Compound & Symmetry & System & Functional & EA [eV] \\
\hline
Mg2Si & Fm-3m & (311) surface, 11.4 Å film & LDA & 3.77 \\